Calculated properties

At the r2SCAN+U level, Cu11 Mn13 O32 in R3, rhombohedral shows a mean atomic volume of 10.3 Å^3/atom. At the PBEsol level, AlB2-type BaGa2 in P6/mmm (compare: elements) shows a PBEsol equilibrium volume of 27.79 Å^3/atom and an E$_{form}$ at the PBEsol level of -0.489 eV per atom. At the r2SCAN level, the (001) surface of Au2ZrAl in Pmmn shows a specific surface energy of 1.20 J/m^2. At the diffusion Monte Carlo on cohesion (with LDA's fixed nodes, against r2SCAN) level, Al1 Mg1 N1 O1 in Pca2$_{1}$, orthorhombic shows a DMC correction to the cohesive energy of 0.00 eV per atom. At the r2SCAN level, the (31$\bar{1}$) surface of C3 Mo2 V2 in C2/m, monoclinic shows a specific surface energy of 1.77 J/m^2. According to r2SCAN, K1 P2 S6 Sb1 in P2$_{1}$, monoclinic has a net magnetization of 0.00 Bohr magnetons per atom. According to r2SCAN, CsCl-type MgRh has a ΔH$_{f}$ of -0.47 eV per atom. According to r2SCAN, Bi1 La4 Te3 in I4/mmm, tetragonal has a net magnetization of 0.00 Bohr magnetons per atom. At the r2SCAN+U with spin-orbit coupling level, YMoO3 in Pnma shows a weak ferromagnetic component of the moment per magnetic ion of 0.105 μ_B and a spin canting angle of 2.13 degrees. According to r2SCAN+rVV10, the (103) surface of hafnium oxide in P4$_{2}$/nmc, tetragonal has a specific surface energy of 1.62 J/m^2. At the HSE06 level, Cu2 Fe1 I4 in I$\bar{4}$2m, tetragonal shows a largest atomic magnetic moment of 3.59 μ_B, a net magnetization of 0.00 T and a FM stabilisation energy against the most favourable competing order of -2 meV per magnetic atom. According to r2SCAN, the (10$\bar{1}$4) surface of Er1 Mg3 Ni8 in R3m, rhombohedral (NSP calculation) has a specific surface energy of 1.87 J/m^2. At the r2SCAN+rVV10 level, Cu1 Ga1 Mn1 Se3 in I$\bar{4}$2d, tetragonal shows a volumetric mass density of 5.24 g/cc, a decomposition energy ΔE$_{d}$ (compound minus competing phases) of 17 meV per atom and an atomization energy per atom of 3.79 eV per atom. At the r2SCAN level, As1 B1 Ba3 O3 in P6$_{3}$/mmc, hexagonal shows a ΔH$_{f}$ of -2.54 eV per atom. According to r2SCAN, the (12$\bar{3}$2) surface of Ca2 Cu1 Pd3 in R$\bar{3}$m, rhombohedral has an E$_{vac}$ − E$_{F}$ of 3.37 eV. According to r2SCAN, the (001) surface of Bi2O2(SO4) in C2/c has a specific surface energy of 0.44 J/m^2. According to diffusion Monte Carlo on cohesion (with LDA's fixed nodes, against r2SCAN), Br1 H3 Li4 O3 in P2$_{1}$/m, monoclinic has a DMC correction to the cohesive energy of 0.09 eV per atom. According to r2SCAN+rVV10, Al1 Na1 O3 Rb2 in P$\bar{1}$, triclinic has a volumetric mass density of 3.76 g/cc, a decomposition energy ΔE$_{d}$ (compound minus competing phases) of 33 meV per atom and an atomization energy per atom of 4.33 eV per atom. According to r2SCANh, Bi3SbO7 in P-1 has a ΔH$_{f}$ of -1.39 eV per atom. According to r2SCAN, Au1 Ba1 P1 in P6$_{3}$/mmc, hexagonal has a ΔH$_{f}$ of -1.04 eV per atom. According to G0W0 from r2SCAN, before the exciton, monocalcium aluminate in P2$_{1}$/m, monoclinic has a theoretical G0W0 band gap without excitonic effects of 8.21 eV. At the r2SCAN level, magnesium cyanamide in I$\bar{4}$2d, tetragonal shows a net magnetization of 0.00 Bohr magnetons per atom. According to diffusion Monte Carlo on cohesion (with LDA's fixed nodes), Cl2 I1 N1 Y2 in C2/m, monoclinic has a DMC cohesive energy of 5.13 eV per atom. At the r2SCAN+rVV10 level, the (110) surface of niobium tetratelluride in P4/mcc, tetragonal shows an E$_{vac}$ − E$_{F}$ of 4.00 eV.